Calculated properties

| formula | symmetry | case | theory | remark | axial hyperfine parameter b of ⁹¹Zr (defined by A∥ = a + 2b) [MHz] |
|---|---|---|---|---|---|
| HfZrO4 | Pc, monoclinic | C–La complex (C_O–La_Hf), polar orthorhombic phase, Hf and Zr in alternate (001) planes, charge 0, spin 1/2, on the O site with 2 Hf and 2 Zr at a mean 2.19 Å, about C1 symmetry, nucleus: Zr with 6 O at 2.05 to 2.18 Å and 1 C at 2.59 Å, 2.59 Å from the atom with the most spin | hybrid DFT (HSE06) | this charge is never the stable one; the isotropic part lacks core polarization | -8.87 |
| monoclinic ZrO2 | P2_1/c, monoclinic | Al–N complex (Al_Zr–N_O), charge +1, spin 1/2, on the O site with 3 Zr at a mean 2.09 Å, about C1 symmetry, nucleus: Zr with 7 O at 2.01 to 2.37 Å, 2.97 Å from the atom with the most spin | hybrid DFT (HSE06) | this charge is never the stable one; the isotropic part lacks core polarization | -1.70 |